First-principles data

monoclinic Bi2ClInS4 [C2/m, No. 12]; optB86b-vdW; formation energy per atom: -0.6 eV/atom
orthorhombic Na2PtS2 [Cmc21, No. 36]; DFT (r2SCAN); εs: 10
cubic NbS4Tl3 [I-43m, No. 217]; G0W0 with spin-orbit coupling; calculated bandgap: 3.0 eV [expt.: band gap = 2.58 eV]
HfS2 [P63mc], temperature: 600, doping: 21; r2SCAN's bands with HSE06's correction to the gap (with spin-orbit coupling); calculated band gap with SOC (negative for band overlap): 1.93 eV